Task: estimate the r2SCAN meta-GGA result for ScCu4Cd (F-43m, cubic).
Answer: calculated band gap E_g 0.00 eV

Q: What does r2SCAN meta-GGA give for Al2CS (Pna21, orthorhombic)?
A: The D_calc is 2.67 g/cm3, the energy relative to competing phases is -34 meV atom⁻¹ and the cohesive energy (E_coh) is 5.17 eV per atom.

Q: What does r²SCAN+rVV10 give for MgHfN2 (I41/amd)?
A: The formation energy is -1.74 eV per atom.

Task: estimate the the study of adsorption in HSE06+D4 (starting from r²SCAN's structures) result for Zr6Ru4In3 (001) (I4/mmm, tetragonal).
Answer: ΔE_H* (HSE06+D4) -0.11 eV

Task: estimate the r2SCAN meta-GGA result for Na2Mg3W5N10 (R3m).
Answer: net magnetization 0.00 μB/atom

Task: estimate the the study of a defect (r²SCAN+rVV10, against HSE06's band edges, with one trapped carrier's self-interaction removed) result for a substitutional P impurity at the S site in Zn2BeS3 (Cmc21, orthorhombic).
Answer: mid-gap defect formation energy in the most favourable chemical-potential limit 0.41 eV

Q: What does r²SCAN+rVV10 give for Y2Pd12P7 (P-6)?
A: The formation energy is -0.75 eV per atom.

Q: What does r2SCAN meta-GGA give for W4CoSi (P4/mcc, tetragonal)?
A: The bulk modulus is 312 GPa.

Task: estimate the r²SCAN+rVV10 result for BaSr2Si3N6 (P21/c).
Answer: D_calc 4.71 g/cm3, energy relative to competing phases 6 meV atom⁻¹ and cohesive energy (E_coh) 5.56 eV per atom

Q: What does DFT (PBEsol) give for YScSi (I4/mmm, tetragonal)?
A: The formation energy is -0.71 eV per atom.

Task: estimate the an optimally tuned hybrid (PBE-based, with a spin-orbit correction) result for ordered Mg0.5Zn0.5O (Fd-3m, cubic).
Answer: calculated lowest direct band gap minus fundamental band gap from the optimally tuned hybrid 0.11 eV

Q: What does r2SCAN meta-GGA give for Ba7Ru8O32 (P-4, tetragonal)?
A: The calculated band gap E_g is 0.00 eV.

Q: What does r²SCAN+rVV10 give for NaAgGeSeS2 (Cc, monoclinic)?
A: The average volume per atom is 22.8 Å³/atom.

Task: estimate the r2SCAN meta-GGA result for Mg3Ni2 (P21/m, monoclinic).
Answer: net magnetization 0.00 μB/atom

Q: What does r2SCAN meta-GGA give for Li6HfZr2N6 (P-31m, trigonal)?
A: The bulk modulus is 144 GPa.

Task: estimate the DFT-LDA result for interstitial H in LiSi2N3 (Cmc21, orthorhombic).
Answer: E_b of one added H atom -2.57 eV, lattice volume expansion due to a single hydrogen interstitial 2.1 Å³ and change in total cell magnetisation on addition of one hydrogen atom 1 μB

Task: estimate the r2SCAN meta-GGA result for Ba3Mo2O7 (I4/mmm, tetragonal).
Answer: D_calc 6.68 g/cm3, energy relative to competing phases -5 meV atom⁻¹ and cohesive energy (E_coh) 5.79 eV per atom

Task: estimate the r²SCAN+rVV10 result for W2Re3O2N8H5 (P1, triclinic).
Answer: D_calc 9.77 g/cm3, energy relative to competing phases 4 meV atom⁻¹ and cohesive energy (E_coh) 5.47 eV per atom

Q: What does HSE06 hybrid DFT give for Na2CdSiS4 (I-42m, tetragonal)?
A: The net magnetization is 0.00 μB/atom.

Q: What does r²SCAN+U give for RhTaVO6 (P42nm, tetragonal)?
A: The calculated band gap E_g is 0.83 eV.

Q: What does r²SCAN+rVV10 give for PbTiI6 (C2/c, monoclinic)?
A: The average volume per atom is 38.9 Å³/atom.

Q: What does r2SCAN meta-GGA give for LaY10Ta4TcO28 (P2, monoclinic)?
A: The D_calc is 6.50 g/cm3 and the cohesive energy (E_coh) is 7.24 eV per atom.

Q: What does a learned potential, on slabs that it relaxed and DFT didn't give for Li2Ga2Ge2Si10Se2S (P-3m1, trigonal)?
A: The weighted surface energy ⟨γ⟩ from the Wulff construction (slabs optimised with an ML potential, not with DFT) is 0.36 J m-2, the Wulff area fraction of the main facet family from slabs relaxed with a machine-learning potential but not with DFT is 82 %, the flatness of the Wulff polyhedron based on surface slabs relaxed only with a machine-learned force field is 7.91, the elongation of the Wulff polyhedron based on surface slabs relaxed by a machine-learned force field instead of DFT is 1 and the Wulff shape sphericity (MLIP-relaxed slabs, no DFT relaxation) is 0.49.

Task: estimate the r2SCAN meta-GGA result for Ga2Al4O9 (P-3c1, trigonal).
Answer: formation energy -2.89 eV per atom